tetragonal K2RbPS4 (I-42m, No. 121) by DFT (r2SCAN) → average volume per atom 31 A^3/atom